Simulation summary

We ran RPBE on F at the Σ7 (321)[-111] symmetric tilt grain boundary in bcc Mo (1.08 solute atoms per nm²) (remark: the same calculation in r2SCAN missed its lab check) and found that its E_seg at the most stable site (reference: most stable site in bulk Mo, negative = bound) is -2.40 eV.